DFT results

According to PBEsol on HSE06 geometries, a sodium-for-aluminum substitution (NaAl) in sapphire (aluminum(III) oxide) (charge 0, spin 1, about C1 symmetry, nucleus: Al with 6 O at 1.81 to 2.02 Å, 1.88 Å from the atom with the most spin, mean of 2 alike) (remark: the isotropic part lacks core polarization) has an isotropic ²⁷Al hyperfine coupling a of -8.93 MHz and an axial ²⁷Al hyperfine coupling b (A∥ = a + 2b) of 0.27 MHz.

According to PBEsol on HSE06 geometries, a germanium-for-aluminum substitution neighboring a beryllium-for-aluminum substitution (GeAl–BeAl) in w-aluminium nitride (charge -1, spin 1/2, about Cs symmetry, nucleus: Al with 4 N at 1.89 to 1.91 Å, 2.94 Å from the atom with the most spin, mean of 2 alike, the higher in isotropic coupling's size of 2 such) (remark: this charge is never the stable one; the isotropic part lacks core polarization) has an isotropic ²⁷Al hyperfine coupling a of -5.11 MHz and an axial ²⁷Al hyperfine coupling b (A∥ = a + 2b) of 1.46 MHz.